Calculated properties

| formula | system | functional | remark | result |
|---|---|---|---|---|
| reaction Ni(PF3)4(g) + 1/2 Si2Cl6(g) + 3/2 H2(g) → NiSi(s) + 4 PF3(g) + 3 HCl(g) | - | optB88-vdW//rev-vdW-DF2 | this method missed its lab check, putting depositions too far uphill | reaction energy from total electronic energies 3.32 eV; Gibbs free energy of reaction at 200 °C and 1 bar partial pressure of each gas 0.08 eV; Gibbs free energy of reaction at 300 °C and 1 bar partial pressure of each gas -0.53 eV; Gibbs free energy of reaction at 400 °C and 1 bar partial pressure of each gas -1.13 eV |
| aluminum nitride AlN | osmium substituting for aluminum (Os(Al)), lowest-energy configuration for each charge state | HSE06 hybrid DFT | not checked against measurements | relaxation volume in charge state 0 4.4 Å^3; rate of change of formation energy with (001) in-plane biaxial tensile strain at charge 0 -196 meV/%; minimum ∂E_form/∂ε over orientations, uniaxial tension along [100] with lateral relaxation, charge state 0 -88 meV/%; strain derivative of the defect formation energy for uniaxial stress along [100] (tensile strain positive), charge state 0, maximum over defect orientations -33 meV/% |
| amorphous phase of Hf2Si2O5N2 | reaction Hf-O + H2O → Hf-OH + H-O of one molecule with one Hf-O bond, attack on Hf (linked to 4 O, 2 N) with O leaving (linked to 1 Si, 2 Hf, at 97° and 100° to the breaking bond), for one representative linkage of 2.11 Å | PBE0-D3(BJ) on r2SCAN+rVV10 geometries | not checked against measurements; a learned potential made the glass; other bonds change too; the search is unsure in glasses with a metal | energy of the unreacted molecule adjacent to the bond vs. the isolated molecule and guest-free glass -0.63 eV |
| β-Si3N4(0001) with 6.0 OH and 6.0 NH per nm² | reaction O-H* + HfCp(NMe2)3 → O-Hf(NMe2)3* + CpH (HfCp(NMe2)3 = (cyclopentadienyl)tris(dimethylamido)hafnium), 1.50 nm² cell | HSE06-D3(BJ)//r2SCAN+rVV10 | r2SCAN+rVV10 missed its lab check on barriers; an approximate top, which may be no true saddle; the slab has a lower form | ETS − EIS, with the adsorbed state as initial state (IS) 1.21 eV; transition-state level, with the zero of energy at the separated reactants 0.41 eV |